Simulation summary

When Hf1 Nb1 O4 (Pmmn) ((001) plane strained biaxially by +1.5%) is calculated with GGA-PBE, the longest distance from O to its first shell of neighbours is 2.080 Å and the strain normal to the (001) plane is -0.762 %.

We ran GGA-PBE on Sc2GeSiO7 (Cm) (at 12 GPa) and found that its longest distance from O to its first shell of neighbours is 1.765 Å and its change in volume is -8.011 %.

When O8 Ru3 W1 (C2/m) ((010) plane strained biaxially by -4.5%) is calculated with GGA-PBEsol, the longest distance from O to its first shell of neighbours is 2.043 Å and the strain normal to the (010) plane is 8.343 %.

We ran r²SCAN on Ta2O5 (Cmmm) (-0.5% biaxial strain in the (100) plane) and found that its longest distance from O to its first shell of neighbours is 2.198 Å and its strain normal to the (100) plane is 0.347 %.

When HfO2 (Pca21) (+1.5% biaxial strain in the (001) plane) is calculated with GGA-PBE, the longest distance from O to its first shell of neighbours is 2.339 Å and the strain normal to the (001) plane is -0.763 %.

We ran GGA-PBE on TaNbO5 (Pmm2) and found that its longest distance from O to its first shell of neighbours is 2.188 Å.

We ran GGA-PBEsol on Ba4 O10 Pt1 Ti2 (Cmce) (+1% [010] uniaxial strain) and found that its longest distance from O to its first shell of neighbours is 2.040 Å and its mean transverse strain is -0.323 %.

We ran GGA-PBEsol on ordered Mg0.2Cd0.8O (Cm) (+2% [010] uniaxial strain) and found that its longest distance from O to its first shell of neighbours is 2.196 Å and its mean transverse strain is -0.825 %.

We ran r²SCAN on Na2 Nb1 O6 Ta1 (Pmm2) (3 GPa) and found that its longest distance from O to its first shell of neighbours is 2.076 Å and its change in volume is -1.709 %.

When Hf1 O8 Ta3 (Pmmm) (-1.5% [010] uniaxial strain) is calculated with GGA-PBEsol, the longest distance from O to its first shell of neighbours is 2.088 Å and the mean transverse strain is 0.422 %.

When Ge1 Hf1 O4 (P2_1/m) (+3% [100] uniaxial strain) is calculated with GGA-PBEsol, the longest distance from O to its first shell of neighbours is 2.104 Å and the mean transverse strain is -0.568 %.

We ran r²SCAN on Zr2TiGeO8 (Cm) (at 15 GPa) and found that its longest distance from O to its first shell of neighbours is 2.128 Å and its change in volume is -8.014 %.

When orthorhombic LaInO3 (Pnma) is calculated with GGA-PBE, the longest distance from O to its first shell of neighbours is 2.496 Å.

We ran GGA-PBEsol on PbRu3O8 (C2/m) (-3% uniaxial strain along [001]) and found that its longest distance from O to its first shell of neighbours is 2.349 Å and its mean transverse strain is 1.344 %.

When calcium ferrite (Cmcm) (-1% [001] uniaxial strain) is calculated with GGA-PBEsol, the longest distance from O to its first shell of neighbours is 2.088 Å and the mean transverse strain is 0.138 %.

We ran GGA-PBEsol on LaScTiBiO6 (Pm) (at 2 GPa) and found that its longest distance from O to its first shell of neighbours is 2.200 Å and its change in volume is -1.816 %.

We ran GGA-PBEsol on zinc metasilicate (Ibam) ((001) plane strained biaxially by +1.5%) and found that its longest distance from O to its first shell of neighbours is 1.641 Å and its strain normal to the (001) plane is -1.195 %.

When gallium vanadate (Cmmm) is calculated with GGA-PBEsol, the longest distance from O to its first shell of neighbours is 2.067 Å.

When silicon dioxide (Ima2) (-2% [100] uniaxial strain) is calculated with GGA-PBEsol, the longest distance from O to its first shell of neighbours is 1.623 Å.

When Bi2TiAlO6 (Amm2) (-1% uniaxial strain along [010]) is calculated with GGA-PBEsol, the longest distance from O to its first shell of neighbours is 2.265 Å and the mean transverse strain is 0.276 %.

When O1 S3 Zn4 (Cm) ((010) plane strained biaxially by -2.4%) is calculated with GGA-PBEsol, the longest distance from O to its first shell of neighbours is 2.115 Å and the strain normal to the (010) plane is 2.413 %.

We ran r²SCAN on Ir1 O4 Ru1 (P2_1/c) ((001) plane strained biaxially by -4.5%) and found that its longest distance from O to its first shell of neighbours is 1.996 Å and its strain normal to the (001) plane is 4.484 %.

We ran GGA-PBE on Zr3N2O3 (Cmcm) and found that its longest distance from O to its first shell of neighbours is 2.343 Å.

When Ge1 O8 Si2 Sn1 (Cmmm) (20 GPa) is calculated with GGA-PBEsol, the longest distance from O to its first shell of neighbours is 2.159 Å and the change in volume is -6.628 %.

When SnWO5 (Pm) (+1.2% uniaxial strain along [001]) is calculated with GGA-PBEsol, the longest distance from O to its first shell of neighbours is 2.159 Å and the mean transverse strain is -0.127 %.

When Ir1 Mo1 O4 (Cmmm) is calculated with GGA-PBE (remark: not the ground state), the longest distance from O to its first shell of neighbours is 2.031 Å.

When HfZrO4 (Cmmm) (-3% biaxial strain in the (001) plane) is calculated with GGA-PBEsol, the longest distance from O to its first shell of neighbours is 2.088 Å and the strain normal to the (001) plane is 2.156 %.

When WTiO4 (Pnc2) (-0.8% uniaxial strain along [100]) is calculated with GGA-PBEsol, the longest distance from O to its first shell of neighbours is 2.074 Å and the mean transverse strain is 0.236 %.

When Mo1 O9 W2 (Cmmm) ((001) plane strained biaxially by +3.6%) is calculated with GGA-PBE, the longest distance from O to its first shell of neighbours is 1.976 Å and the strain normal to the (001) plane is -0.412 %.

We ran GGA-PBE on SnSiO4 (C2) (-1.5% biaxial strain in the (100) plane) and found that its longest distance from O to its first shell of neighbours is 1.978 Å and its strain normal to the (100) plane is 0.774 %.

When Ba2ZrTiO6 (Pmm2) (+1.6% uniaxial strain along [100]) is calculated with GGA-PBEsol, the longest distance from O to its first shell of neighbours is 2.113 Å and the mean transverse strain is -0.378 %.

When Nb1 O6 Pb2 Sc1 (Amm2) ((001) plane strained biaxially by -0.5%) is calculated with r²SCAN, the longest distance from O to its first shell of neighbours is 2.391 Å and the strain normal to the (001) plane is 0.385 %.